First-principles data

1. Fe2SbTe (P-6m2, #187), +0.8% uniaxial strain along [0001]: PET-OMat-S (machine-learned potential) volume 18.3 Å³/atom
2. B2 WMo (Pm-3m, #221): GGA-PBE density 14.59 g/cm³, mean distance to the nearest neighbour 2.745 Å, lattice constant a 3.169 Å, shortest distance from W to another atom 2.745 Å
3. zinc-blende aluminum monophosphide (F-43m, #216), -1% biaxial strain in the (110) plane: GGA-PBE energy relative to the unstrained cell 2.323 meV/atom, mean in-plane stress, positive in tension -1.749 GPa
4. Ni3Sn4 (C2/m), -1.5% uniaxial strain along [001]: MACE-MPA-0 (machine-learned potential) energy relative to the unstrained cell 1.466 meV/atom, uniaxial stress, positive in tension -1.747 GPa